Simulation summary

Formula  Symmetry  System  Method  Remark  Result
BiSbBr6  P312  (10-11) surface  optB86b-vdW  -  E_surf 0.22 J/m²
Li–O complex in Al17Ga19N36  -  -  VASP (PBE+U)  -  energy of the defect level above the VB edge 1.157 eV; activation energy for hole capture 0.149 eV; DLTS peak temp. 499 K; photoluminescence (PL) transition energy 2.46 eV
KLaBe4N4  No. 125  -  HSE  -  calculated Eg 3.00 eV
(210)-oriented CoIrGa2 surface  No. 225  -  RPBE  -  E_ads(H) from RPBE -0.54 eV; E_ads(S) from RPBE -1.23 eV; ΔE_H* − ΔE_S* (RPBE) 0.69 eV
vacant triply coordinated oxygen site next to one Ta and one Al atom in HfO2 with Δμ(O) set to −3 eV  -  -  VASP (HSE06 single points, Freysoldt)  -  energy depth of the first captured electron 1.73 eV; U value of the defect 0.0733 eV; binding energy Eb 0.857 eV
Gd2CBr  No. 166  -  r²SCAN  -  volume 21.6 Å^3/atom
beryllium molybdate  No. 152  -  DD-r²SCANH with spin-orbit coupling  -  calculated Eg 7.38 eV
(GeSi)(Si) region 1.38 µm thick with a doping level of 2 × 10¹⁵ cm⁻³  -  -  PBE bands matched to HSE06, with golden-rule ionisation and PBE phonon scattering in an energy-diffusion equation  -  field at which a hole creates 10⁴ electron–hole pairs per centimetre travelled 0.329 MV/cm
PbCdCl6  No. 149  -  HSE  -  calculated Eg 2.60 eV
PtAu5Cd  Cm  -  r²SCAN  -  volume 17.4 Å^3/atom
NaBaSrPt  No. 156  -  r²SCAN+rVV10  -  volume 42.0 Å^3/atom
GaAs grown in a hydrogen ambient (10^−2 bar, 1000 °C, anion share 0.3) with Zn at a doping level of 10^17.6 cm⁻³ and given a post-growth anneal at 500 °C  -  -  Ours   (r²SCAN)  an upper limit  log10 of the compensating charge density in e/cm³ 12
CuScO2, doped with 10^19.3 cm⁻³ Ca, grown at 700 °C with anion share 0.6 and copper share 1  -  -  VASP (PBEsol with hybrid band edges)  in holes, at the solubility limit  log10 of the doping limit per cubic centimeter 17.79
LiSb3O8  No. 65  -  r²SCAN+rVV10  -  heat of formation -1.70 eV per atom
LaScSe3  No. 62  NSP calculation  r²SCAN+rVV10  -  heat of formation -2.19 eV per atom
Zn4P6ON12  I-43m  -  HSE  -  calculated smallest valence-to-conduction band separation at the same k-point 4.70 eV